Simulation summary

## zircon-type TbPO4
PBEsol results
isochoric thermal pressure coefficient γV at room temperature calculated with PBEsol: 1.83 MPa/K
axial CTE spread (three axes, 300 K, PBEsol): 1.7 10⁻⁶/K

## Co2ThB2 (space group I4/mmm)
r²SCAN results
ρ(300 K): 13 micro-ohm cm